Simulation summary

When the surface reaction C2H6_ads → C2H5_ads + H_ads on single-crystal Ru(10-15) is calculated with RPBE//rev-vdW-DF2 (remark: the reactant is unbound in this method, so this means little), the barrier height from the adsorbed reactant to the transition state is 0.67 eV. When the surface reaction C2H5_ads → C2H4_ads + H_ads on single-crystal Mo(321) is calculated with optB88-vdW//rev-vdW-DF2 (remark: the same calculation in rev-vdW-DF2 missed its lab check), the barrier height from the adsorbed reactant to the transition state is 0.22 eV. We ran r2SCAN+rVV10//rev-vdW-DF2 on the migration of the cyclo[C(CHCH3)CHCHCHCH] ligand from Rh(cyclo[C(CHCH3)CHCHCHCH])(cod)* onto the Rh(111) surface, leaving Rh(cod)* (cod: 1,5-cyclooctadiene) (remark: the same calculation in rev-vdW-DF2 missed its lab check; the slab's lower magnetic state isn't used) and found that its barrier height from the adsorbed reactant to the transition state is 0.04 eV.